Compound; Space group; Method; Formation energy from the elements [eV per atom]
Cs4Y3ScSe8; R-3m; r²SCAN+rVV10; -1.99
C₂₀H₃₂O₆; C2, monoclinic; r²SCAN+rVV10; -0.27
PaIrPO; P4/nmm; r²SCAN; -2.09
Ti₁₀CSb₆; P3̄1m, trigonal; r²SCAN; -0.65
Sc₃HfRu₄; R3̄m, rhombohedral; r²SCAN; -0.67
Ca₂Cu₅Si₃; Ibam, orthorhombic; r²SCAN; -0.31
CaScIn₄O₈; R3m, rhombohedral; r²SCAN; -2.28
ScFe2BP; I4mm; r²SCAN; -0.68
RbTlS₄; P1, triclinic; r²SCAN+rVV10; -0.51
CsOsF₆; R3̄, rhombohedral; r²SCAN; -2.43
RbGeB₃O₇; Pna2₁, orthorhombic; r²SCAN; -2.40
CaGeS2; Pmc21; r²SCAN; -1.32
NiPt3Ge; Pnma; r²SCAN; -0.25
Ba₂Sr₂Bi₂S; I4/mmm, tetragonal; r²SCAN+rVV10; -1.52
PaSc2Co2; Immm; r²SCAN; -0.27
EuGa2Si2O8; P-3; r²SCAN; -2.74
CoNi₄Zn; P4/mmm, tetragonal; r²SCAN; -0.06
Na2AgHgF8; P-1; r²SCAN; -1.88
La₂IrBr; R3̄m, rhombohedral; r²SCAN+rVV10; -1.37
Hf2In2C; R-3m; r²SCAN; -0.62
orthorhombic Pr₂SiO₄Te; -; r²SCAN; -3.15
Ac₂MgMnS₆; P2₁/c, monoclinic; r²SCAN; -1.81
ErPd2In; Fm-3m; r²SCAN; -0.91
C₇H₁₅B₁₀N; P1̄, triclinic; r²SCAN+rVV10; -0.07
DyS₂; P4/nmm, tetragonal; r²SCAN; -1.94
Sb₅(PO₄)₆; P1, triclinic; r²SCAN; -1.95
RbLiPaBr6; P-31c; r²SCAN+rVV10; -1.78
GdNi₄B; P6/mmm, hexagonal; r²SCAN; -0.44
Hf₆AgAs₂; P6̄2m, hexagonal; r²SCAN; -0.51
Tl₃HoEr₂Te₆; C2/m, monoclinic; r²SCAN+rVV10; -1.22
Zr₄Rh₃Ir; I4/mmm, tetragonal; r²SCAN; -0.82
Y3Mg3Pt2Au; P-62m; r²SCAN; -0.91